Computed values

Ni$_{6}$Pd$_{2}$Fe (space group No. 12) by HSE06 -> DOS near E$_{F}$ (about ±0.2 eV) 0.301 states/eV per atom, spin polarisation near the Fermi level -29.97 %, max. atomic spin moment m$_{s}$ 3.563 μ_B
B$_{4}$CO$_{4}$, (110)-oriented film, ~12 Å thick, indexed on the ordered crystal's axes, outermost O replaced by Se by HISS -> computed band-gap energy 3.1 eV
stannite-type InMn$_{2}$CuSe$_{4}$ (space group No. 121), $\mathrm{Cr_{Mn}}$, site fraction 1/8 by HISS (remark: doubtful) -> computed maximum bandgap in the neighbourhood of the Fermi energy 2.324 eV
HfS$_{3}$ (space group No. 11) by GLLB-SC -> computed band-gap energy 2.1 eV; vs measured: optical gap 2.8 eV (ZrSe3 type, optical absorption)